Computed values

Q: What does DFT (PBE) give for a neutral N vacancy (next to 2 Al, 1 In and 3 Sc) in Sc4AlInN6 (space group C2/m) (24-atom cell)?
A: The average nearest-neighbor outward relaxation at the defect site is 0.057 angstrom and the largest displacement magnitude among host-lattice atoms is 0.340 angstrom.